Simulation summary

| compound | symmetry | case | theory | remark | result |
|---|---|---|---|---|---|
| GeSi8C9 | I-4m2 | interstitial H | r2SCAN+rVV10, against HSE06's band edges | - | defect's deepest level, from the nearer band edge 0.48 eV; defect's donor level, below the conduction-band bottom 0.48 eV; defect's acceptor level, above the valence-band top 1.79 eV |
| Sm<sub>2</sub>TaC<sub>2</sub>N | P-3m1 | - | r2SCAN | - | bulk modulus 193 GPa |
| CrMo<sub>7</sub>S<sub>14</sub> | R3 | - | r2SCAN+rVV10 | - | formation energy -0.89 eV per atom |
| ordered Na<sub>0.125</sub>Li<sub>1.875</sub>O | F-43m | - | r2SCAN | - | volume 8.4 Å³ per atom |
| LuRhO<sub>3</sub> perovskite | - | - | r2SCAN | - | volume 11.1 Å³ per atom |
| Th5Be4Ga2Si5 | P3m1 | - | r2SCAN | - | magnetic moment 0.00 μB per atom |
| RbNaLiTlF6 | P21/c | - | HSE06 | - | calculated least direct gap 5.36 eV; calculated band gap with spin-orbit coupling 5.34 eV |
| Pb<sub>31</sub>TeSe<sub>32</sub> | P1 | - | HSEsol | - | density 8.28 g/cm³; energy above competing phases 25 meV/atom |
| SnSb2I2 | P-3m1 | - | r2SCAN+rVV10 | - | bulk modulus 18 GPa |
| Y5Cu4Bi3 | P-3m1 | (01-11) surface | r2SCAN | perhaps lowered by a distortion | surface energy 1.02 J/m² |
| NH<sub>4</sub>CuF<sub>3</sub> | I4/mcm | - | r2SCAN | - | formation energy -1.24 eV per atom |
| Li<sub>2</sub>Ca<sub>5</sub>(CO<sub>3</sub>)<sub>6</sub>·2H<sub>2</sub>O | Pc | - | HSE06+D3 | - | formation energy -2.12 eV per atom |
| ZrCuSi | Pnma | (010) facet | r2SCAN | - | surface energy 2.12 J/m² |
| SrRh | Cmcm | - | r2SCAN | - | shear modulus 22 GPa; Young's modulus 57 GPa |
| Na<sub>25</sub>ZrNb<sub>7</sub>O<sub>32</sub> | P1 | - | r2SCAN | - | formation energy -2.41 eV per atom |
| RbOs(PO<sub>4</sub>)<sub>2</sub> | C2/m | - | r2SCAN | - | shear modulus 24 GPa; Young's modulus 61 GPa |